Simulation summary

| Formula | Case | Theory | Remark | Zn Bader charge [e] | net spin moment [μB] |
|---|---|---|---|---|---|
| additional Zn atom in carbon-doped oxide (SiCOH) with one methyl per Si atom | q = +2, average of the lowest-energy sites of the cells | DFT-r2SCAN | the glass is a bond-switching model | 1.41 | 0 |